First-principles data

r2SCAN+rVV10 predicts that a surface Mo atom (bonded to 10 Mo, and to O and N of the adsorbate; level with the adsorbate-free surface's top heavy atom) beside intact adsorbed NO on bare Mo(110) (coverage 0.89 per nm²) has a shortest Mo–Mo bond length of 2.66 Å, a longest Mo-Mo bond distance of 3.29 Å, a Mo–O(ads) bond length of 2.05 Å and a Mo–N(ads) bond length of 2.21 Å.